At the HSE level, Mg on In's site in In3PO4 (P63) shows a (+/0) charge transition level above the VBM of 0.71 eV, a (+/0) charge transition level below the CBM of 0.48 eV, a (0/-) charge transition level above the VBM of 0.78 eV and a (0/-) charge transition level below the CBM of 0.40 eV.
According to r²SCAN, a neutral Ti-site vacancy (V_{Ti}) in Ni1 S6 Ti3 (P-31c) (Wyck. 2b, frac. coords. 0 0 0, Ti-rich environment) (remark: ends as Ni on Ti's site, 4.4 Å from a vacancy of Ni) has a ΔM_tot of -0.8 μ_B.
According to r2SCAN+SOC, Al2 Cu1 Mn1 (P4/mmm) has an orbital contribution to the Mn magnetic moment with spins oriented along the c axis of 0.018 μ_B and a Mn orbital magnetic moment (spin quantization axis along a) of 0.014 μ_B.
According to r²SCAN, Ba3Ir4Ge16 (I4/mmm) has an energy of the lowest plasmon mode of 13.56 eV and a hyperbolic window width of 0.00 eV.
At the r²SCAN level, CaFeRuSi2 (I-4m2) shows a Curie temp. of 182 K, a TMF of 202 K, a Curie–Weiss temperature of 202 K and a width of the magnon spectrum of 65 meV.
At the r2SCAN+SOC level, P3 Tc1 (Pnma) (remark: The undoped crystal's own electrons and holes change the coefficient by 10 μV/K or more up to 10¹⁹ per cm³ at 600 K and up to 10²⁰ at 900 K, and the second set's often at heavier doping and lower temperature too. Those values, of which some even have their sign reversed, hang on the gap, and on giving electrons and holes the same relaxation time. r2SCAN usually makes a gap too narrow. HSE06 gives these bands a gap of 0.90 eV) shows a Seebeck coefficient along a at zero doping and T = 600 K of 45 μV K⁻¹.
According to r2SCAN+SOC, Ag1 Mn1 Se4 Zn2 (I-42m) has an orbital contribution to the Mn magnetic moment with spins oriented along the c axis of 0.019 μ_B, an orbital contribution to the Se magnetic moment with spins oriented along the c axis of 0.011 μ_B, a Mn orbital magnetic moment (spin quantization axis along a) of 0.023 μ_B and a Se orbital magnetic moment (spin quantization axis along a) of 0.011 μ_B.
According to r²SCAN, Ag1 Ba2 (C2/m) has a principal component of the electric field gradient at the silver site of -3.80 ×10²¹ V/m² and an EFG asymmetry parameter η at the Ag site of 0.30.
At the r2SCAN+SOC level, Mn1 Mo7 (R-3m) shows an orbital contribution to the Mn magnetic moment with spins oriented along the c axis of 0.031 μ_B and a Mn orbital magnetic moment (spin quantization axis along a) of 0.019 μ_B.
According to r2SCAN+rVV10 with HSE06 band edges, a P4mm BaTiO3 (100)/P42/nmc ZrO2 (001) heterostructure has a VBM of BaTiO3 relative to ZrO2 of 1.04 eV and a CBM of BaTiO3 relative to ZrO2 of -1.36 eV.
According to r2SCAN+rVV10 with HSE06 band edges, Mn in an interstitial position (Mn_{i}) in ZB InP (at the defect's most favorable μ limit) (remark: further charges may be stable) has a formation energy with the Fermi level at midgap of 1.24 eV.
At the r2SCAN+SOC level, Fe(C4H4N8)(SCN)2·2H2O (P-1) (remark: The undoped crystal's own electrons and holes change the coefficient by 10 μV/K or more up to 10¹⁹ per cm³ at 600 K and up to 10²⁰ at 900 K, and the second set's often at heavier doping and lower temperature too. Those values hang on the gap, and on giving electrons and holes the same relaxation time. r2SCAN usually makes a gap too narrow; The holes are so heavy that they may hop rather than move in bands, which the calculation assumes) shows an intrinsic conductivity normalised by the scattering time τ along the axis of highest σ at 300 K of 1.8e-05 ×10¹⁸ per Ω m s and a second-largest principal value of intrinsic σ/τ at 300 K of 1.4e-05 ×10¹⁸ per Ω m s.
According to r2SCAN+U, Ni1 O2 Se1 (P1) has a square root of the per-axis mean-square displacement (MSD) of Ni at 0 K of 0.046 Å, a square root of the per-axis mean-square displacement (MSD) of Se at 0 K of 0.042 Å and a square root of the per-axis mean-square displacement (MSD) of O at 0 K of 0.062 Å.
According to r2SCAN+rVV10, CsAuCmTe3 (Cmcm) has a principal component of the electric field gradient at the gold site of -8.78 ×10²¹ V/m² and an EFG asymmetry parameter η at the Au site of 0.59.
At the r2SCAN+SOC level, Fe1 V3 Zr2 (R-3m) shows an orbital contribution to the Fe magnetic moment with spins oriented along the c axis of 0.039 μ_B, a V orbital magnetic moment (spin quantization axis along a) of -0.023 μ_B and a Fe orbital magnetic moment (spin quantization axis along a) of 0.033 μ_B.
At the r²SCAN level, the 193Ir Mössbauer effect in Fe1 Ga2 Ir4 Mg1 (P4/mmm) shows an Ir quadrupole splitting of -0.17 mm/s, a principal component of the electric field gradient at the iridium site of -1.05 ×10²¹ V/m² and an EFG asymmetry parameter η at the Ir site of 0.65.
At the r2SCAN+SOC level, Fe1 Pd1 Pt1 Rh1 (I-4m2) shows a magnetocrystalline anisotropy constant of 11.6 MJ/m³, a MAE of 4.1 meV per magnetic atom, a magnetocrystalline anisotropy field μ₀H_A of 27 T, a hardness parameter κ of 3.60 and a theoretical (BH)_max of 224 kJ/m³.
At the r2SCAN+SOC level, Sn2 V1 Zr8 (Immm) shows a magnetocrystalline anisotropy constant of 0.14 MJ/m³ and a MAE of 0.22 meV per magnetic atom.
At the r²SCAN level, As2 Pt1 Si3 (P1) shows a square root of the per-axis mean-square displacement (MSD) of Pt at 298 K of 0.059 Å, a square root of the per-axis mean-square displacement (MSD) of Si at 298 K of 0.070 Å and a square root of the per-axis mean-square displacement (MSD) of As at 298 K of 0.067 Å.
At the r2SCAN+rVV10 level, Cl6 Np1 Rb1 (P-31c) shows a calculated Eg (with SOC) of 0.80 eV.
At the r2SCAN+rVV10 level, Fm-3m NbN(100) on P-62m TaN(11-20) shows a work of separation of 2.00 J/m² and a work function of NbN minus that of TaN of -2.01 eV.
At the r²SCAN level, Au1 Na1 Se2 (P21/c) shows a principal component of the electric field gradient at the gold site of 20.6 ×10²¹ V/m² and an EFG asymmetry parameter η at the Au site of 0.22.
At the r²SCAN level, the 193Ir Mössbauer effect in Ir2 Mg1 Rh1 (Imm2) shows an Ir quadrupole splitting of 1.23 mm/s, a principal component of the electric field gradient at the iridium site of 7.19 ×10²¹ V/m² and an EFG asymmetry parameter η at the Ir site of 0.82.
According to r²SCAN, a Cu dopant on a Si site (Cu_{Si}) in amorphous SiO2 (Δμ_Cu = 0 (fcc Cu), Δμ_Si = 0 (elemental Si), EF − E_VBM = 0, site average) (remark: the same calculation in HSE06 failed its lab check; a learned potential made the glass) has a defect formation energy E_f in the 0 charge state of 10.24 eV, a defect formation energy E_f in the -1 charge state of 11.90 eV and a defect formation energy E_f in the -2 charge state of 16.27 eV.
At the r2SCAN with HSE06 band edges level, interstitial Ga (Ga_{i}) in Ca6 Ga1 N5 (P63/mcm) (at the defect's most favorable μ limit) (remark: further charges may be stable) shows a charge-state +2 formation energy (EF at the VB maximum) of -0.29 eV.
According to r²SCAN, amorphous Nb0.9Ga0.1O2.4 on monolayer WS2 (remark: a learned potential made the glass; this method failed its lab check) has an insulator density of 3.877 g cm⁻³ and a high-frequency dielectric constant of the insulator of 4.018.
According to r2SCAN+rVV10 with HSE06 band edges, R3c BiAlO3(11-20) on Fm-3m CaF2(110) has a CBM of BiAlO3 relative to CaF2 of -2.99 eV.
At the r²SCAN level, the 197Au Mössbauer effect in Ag4 Au1 In1 (Cmmm) shows an Au quadrupole splitting of -0.84 mm/s, a principal component of the electric field gradient at the gold site of -7.91 ×10²¹ V/m² and an EFG asymmetry parameter η at the Au site of 0.06.
According to r²SCAN, K2 O19 Si8 Zn2 (C2) (T = 300 K) has an intragrain lattice thermal conductivity along a for a grain size of 100 nm of 1.6 W/(m K).
At the r²SCAN level, Au1 La1 Mg2 Pt1 (I4mm) shows a magnitude of the Au quadrupole coupling constant of 320 MHz and a highest NQR transition frequency for Au of 160 MHz.
According to r²SCAN, Au2 Cu1 Li1 (P4/mmm) has an EFG asymmetry parameter η at the Au site of 0.16, a magnitude of the Au quadrupole coupling constant of 185 MHz and a highest NQR transition frequency for Au of 92.9 MHz.
At the r²SCAN level, F6 Ir1 Sr1 (P-1) shows a principal component of the electric field gradient at the iridium site of -41.1 ×10²¹ V/m² and an EFG asymmetry parameter η at the Ir site of 0.01.